Calculated properties

- C4H6Mn2O6 (P21/c): r2SCAN+U+rVV10 rms vibrational amplitude of Mn in the a direction at 298 K 0.119 Å, rms displacement of Mn along the b axis at 298 K 0.099 Å, √⟨u_c²⟩ of Mn at 298 K 0.102 Å, rms vibrational amplitude of H in the a direction at 298 K 0.180 Å, rms displacement of H along the b axis at 298 K 0.248 Å, √⟨u_c²⟩ of H at 298 K 0.266 Å